Calculated properties

- Ga3PdLa3Ge2 [P-62m, No. 189]: r2SCAN R(450 nm) 53 %, R(550 nm) 57 %, R(633 nm) 56 %, R(650 nm) 56 %
- LaAgIn2 [Cmcm]: r2SCAN R(450 nm) 52 %, R(550 nm) 58 %, R(633 nm) 60 %, R(650 nm) 60 %